First-principles data

MgAg2SnS4 (space group P-42m, no. 111), -3% (001) biaxial strain, out-of-plane dimension fixed | r2SCAN+D3(BJ)-ATM | strain energy per atom 17.91 meV/atom | avg. in-plane stress (+ = tension) -4.311 GPa
magnesium boron nitride (space group P4/mmm, no. 123), ε_[001] = -1.2%, uniaxial | LDA | strain energy per atom 1.290 meV/atom | uniaxial tensile stress (negative in compression) -3.240 GPa
ZrTiPd (space group P4/nmm, no. 129), -1.6% equibiaxial strain in (001) | MACE-MPA-0 (machine-learned potential) | strain energy per atom 2.752 meV/atom | avg. in-plane stress (+ = tension) -1.556 GPa
cinnabar-type mercury selenide, +3% equibiaxial strain in (11-20) | MACE-MPA-0+D3(BJ) (machine-learned potential) | strain energy per atom 8.448 meV/atom | avg. in-plane stress (+ = tension) 1.641 GPa
tetradymite-type Sb2SeTe2 (space group R-3m), +4.5% shear strain between [1-100] and [0001] | PET-OMAD-S+D3(BJ) (machine-learned potential) | strain energy per atom 5.711 meV/atom | τ_shear 1.317 GPa
Rb3CuI2 (space group Immm, no. 71), +1.5% (001) biaxial strain, out-of-plane dimension fixed | SG4 | strain energy per atom 1.163 meV/atom | avg. in-plane stress (+ = tension) 0.276 GPa
In4SnO8 (space group C2/m, no. 12), ε_[001] = -2.4%, uniaxial | PBEsol | strain energy per atom 2.290 meV/atom | uniaxial tensile stress (negative in compression) -2.119 GPa
Mg2Sc2Ni (space group I4/mmm, no. 139), -2% equibiaxial strain in (001) | r2SCAN (remark: doubtful) | strain energy per atom 2.729 meV/atom